We ran r²SCAN on a Ga atom (bonded to 4 O; 3.88 Å from the defect) at an O vacancy (charge +2; the missing O was bonded to 1 In and 2 Ga; nearest metals In at 2.1 Å, Ga at 2.6 Å, Ga at 2.6 Å, In at 3.3 Å and Zn at 3.4 Å) in amorphous InGaZnO4 with a low mass density of 5.53 g cm⁻³ (remark: not checked against measurements; a learned potential made the glass; without the cell's charged background, about 0.2 eV higher per unit of positive charge; with the core hole its sign may differ) and found that its initial-state Ga 1s binding-energy shift (relative to its element's mean in the defect-free film) is -0.32 eV and its initial-state Ga 1s binding-energy shift (relative to the same atom without the defect) is -0.07 eV.
We ran r2SCAN+rVV10 on Fe(CO)5 adsorbed on the α-cristobalite SiO2 (101) surface (4.9 single silanols nm⁻²) (coverage 0.61 per nm², intact) and found that its net Bader charge on the adsorbate is -0.01 e and its vacuum level shift on adsorption is -0.02 eV.